At the DFT-r2SCAN level, Ni at the Σ5 symmetric tilt grain boundary on the (310) plane with [001] tilt axis in fcc Rh (one solute atom per 0.91 nm²) (remark: this method missed its lab check) shows a solute segregation energy to the lowest-energy site from a substitutional site in bulk Rh (negative if bound) of -0.16 eV.